tetragonal scandium gallium oxide Sc4Ga2O (I4/mmm, #139) | r²SCAN | elongation of the equilibrium shape: 1 | flatness of the equilibrium shape: 1.28 | share of the equilibrium shape on its main form of face: 30 % | mean surface energy of the equilibrium shape: 1.26 J/m² | formation energy of a 5 nm particle: -1.158 eV per atom | sphericity of the equilibrium shape: 0.93
NbVMo2B4 (Amm2) | r²SCAN | elongation of the equilibrium shape: 1.05 | flatness of the equilibrium shape: 1.01 | share of the equilibrium shape on its main form of face: 51 % | mean surface energy of the equilibrium shape: 3.136 J/m² | formation energy of a 5 nm particle: -0.442 eV per atom | sphericity of the equilibrium shape: 0.94
cubic nickel palladium telluride Ni2PdTe4 (Fd-3m, #227) | r²SCAN (remark: with most of the surface rearranged) | elongation of the equilibrium shape: 1 | flatness of the equilibrium shape: 1 | mean surface energy of the equilibrium shape: 0.489 J/m² | formation energy of a 5 nm particle: -0.181 eV per atom | sphericity of the equilibrium shape: 0.97
tetragonal actinium tin telluride Ac2SnTe (I41/amd, #141) | r2SCAN+rVV10 | elongation of the equilibrium shape: 1 | flatness of the equilibrium shape: 1 | share of the equilibrium shape on its main form of face: 54 % | mean surface energy of the equilibrium shape: 0.663 J/m² | formation energy of a 5 nm particle: -1.177 eV per atom | sphericity of the equilibrium shape: 0.85
cubic Pd7Cu intermetallic (Fm-3m, #225) | r²SCAN | elongation of the equilibrium shape: 1 | flatness of the equilibrium shape: 1 | share of the equilibrium shape on its main form of face: 53.9 % | mean surface energy of the equilibrium shape: 1.64 J/m² | formation energy of a 5 nm particle: 0.159 eV per atom | sphericity of the equilibrium shape: 0.94
WAlGe (P3212) | r2SCAN+rVV10 | elongation of the equilibrium shape: 1.12 | flatness of the equilibrium shape: 1 | mean surface energy of the equilibrium shape: 2.229 J/m² | formation energy of a 5 nm particle: 0.170 eV per atom | sphericity of the equilibrium shape: 0.96
orthorhombic scandium tantalum boride ScTaB3 (Cmcm, #63) | r²SCAN | elongation of the equilibrium shape: 1.03 | flatness of the equilibrium shape: 1.02 | mean surface energy of the equilibrium shape: 2.949 J/m² | formation energy of a 5 nm particle: -0.638 eV per atom | sphericity of the equilibrium shape: 0.93
hexagonal Zr5Ga3 intermetallic (P63/mcm, #193) | r2SCAN+rVV10 | elongation of the equilibrium shape: 1 | flatness of the equilibrium shape: 1.12 | share of the equilibrium shape on its main form of face: 34 % | mean surface energy of the equilibrium shape: 2.018 J/m² | formation energy of a 5 nm particle: -0.278 eV per atom | sphericity of the equilibrium shape: 0.98
orthorhombic Lu6Co2In intermetallic (Immm, #71) | r²SCAN | elongation of the equilibrium shape: 1.17 | flatness of the equilibrium shape: 1.01 | share of the equilibrium shape on its main form of face: 19 % | mean surface energy of the equilibrium shape: 1.33 J/m² | formation energy of a 5 nm particle: -0.017 eV per atom | sphericity of the equilibrium shape: 0.96
anti-CdI2-type tantalum hemicarbide | r²SCAN | elongation of the equilibrium shape: 1.01 | flatness of the equilibrium shape: 1 | share of the equilibrium shape on its main form of face: 75 % | mean surface energy of the equilibrium shape: 2.85 J/m² | formation energy of a 5 nm particle: -0.363 eV per atom | sphericity of the equilibrium shape: 0.88
monoclinic hafnium zirconium nitride Hf2Zr2N3 (C2/m, #12) | r²SCAN | elongation of the equilibrium shape: 1.03 | flatness of the equilibrium shape: 1.033 | share of the equilibrium shape on its main form of face: 64 % | mean surface energy of the equilibrium shape: 1.72 J/m² | formation energy of a 5 nm particle: -1.491 eV per atom | sphericity of the equilibrium shape: 0.83
orthorhombic gallium arsenate (Cmmm, #65) | r²SCAN | elongation of the equilibrium shape: 1.1 | flatness of the equilibrium shape: 2.35 | share of the equilibrium shape on its main form of face: 50 % | mean surface energy of the equilibrium shape: 0.966 J/m² | formation energy of a 5 nm particle: -1.530 eV per atom | sphericity of the equilibrium shape: 0.80